{"compound": "K1 Mn1 Se3 Ti1", "space_group": "P-1, No. 2", "method": "r²SCAN", "electron effective mass along [010] [m_0]": 0.41, "electron effective mass at 2° from c* [m_0]": 24, "electron eff. mass (2° off the (100) normal) [m_0]": 46}
{"compound": "Rb2 S2 Te1 Zr1", "space_group": "Cmcm, No. 63", "method": "r2SCAN+rVV10", "electron effective mass along [001] [m_0]": 0.31, "m_e*[100] [m_0]": 2.6, "electron effective mass along [010] [m_0]": 6.5}
{"compound": "Ba1 Cu2 S1 Se3 Si1", "space_group": "P1, No. 1", "method": "r2SCAN+rVV10", "effective electron mass at 15° to the [01−1] direction [m_0]": 0.36, "effective mass m_n* for electrons 16° away from the a axis [m_0]": 0.48, "effective electron mass at 9° to the [1−1−1] direction [m_0]": 0.54}
{"compound": "Li1 S2 Sm1", "space_group": "R-3m, No. 166", "method": "r²SCAN", "ab-plane effective electron mass [m_0]": 0.45, "electron effective mass along [001] [m_0]": 0.53}
{"compound": "potassium thiogallate", "space_group": "C2/c, No. 15", "method": "r²SCAN", "electron effective mass at 2° from c* [m_0]": 0.53, "electron effective mass perpendicular to that direction [m_0]": 0.29}
{"compound": "C4H2OS4", "space_group": "P21/c, No. 14", "method": "r2SCAN+rVV10", "electron effective mass along [010] [m_0]": 4.5, "electron effective mass at 12° from c* [m_0]": 7.7, "effective mass m_n* for electrons 12° away from the a axis [m_0]": 19}
{"compound": "Br1 Cl1 S2 Y2", "space_group": "Pmm2, No. 25", "method": "r2SCAN+rVV10", "m_e*[100] [m_0]": 0.65, "electron effective mass along [001] [m_0]": 0.99, "electron effective mass along [010] [m_0]": 1.8}
{"compound": "Br3 Cl4 Cs3 Ge2", "space_group": "Imm2, No. 44", "method": "r2SCAN+rVV10", "m_e*[100] [m_0]": 0.068, "electron effective mass along [001] [m_0]": 1.2}
{"compound": "As2 H1 O6 P1", "space_group": "P21/c, No. 14", "method": "r2SCAN+rVV10", "electron m* at 11° relative to the c axis [m_0]": 0.75, "electron eff. mass (11° off the (100) normal) [m_0]": 1.4, "electron effective mass along [010] [m_0]": 4.1}
{"compound": "Ag1 Br5 Pb2", "space_group": "C2/c, No. 15", "method": "r2SCAN+rVV10", "electron eff. mass (11° off the (100) normal) [m_0]": 0.53, "electron m* at 11° relative to the c axis [m_0]": 1.1, "electron effective mass along [010] [m_0]": 1.6}
{"compound": "barium cyanate", "space_group": "R-3c, No. 167", "method": "r²SCAN", "ab-plane effective electron mass [m_0]": 3.5, "electron effective mass along [001] [m_0]": 2.6}
{"compound": "C3H5NO3", "space_group": "P21/c, No. 14", "method": "r2SCAN+rVV10", "effective electron mass at 4° to the [101] direction [m_0]": 3.4, "electron effective mass along [010] [m_0]": 3.5, "m_e* along [10−1] [m_0]": 8.3}